First-principles data

Q: What does RPBE give for the (100) surface of MnP in Pnma (7.7 Å film)?
A: The electronic DOS in a window of about ±0.2 eV centered on the Fermi energy is 0.722 states/eV per atom, the spin polarization ratio near the Fermi energy is -9.00 % and the maximum local spin moment is 2.313 Bohr magnetons.